Calculated properties

CHCHCC* fragmentation step giving CHCC* + CH* on an Ru(10-15) slab by rev-vdW-DF2 (remark: this method missed its lab check) -> activation energy (E_a) relative to the adsorbed reactant state 0.99 eV
the reaction MoO((CH3)3CN)* → MoO* + (CH3)3CN* on Mo(111) by rev-vdW-DF2 (remark: this method missed its lab check) -> activation energy (E_a) relative to the adsorbed reactant state 1.20 eV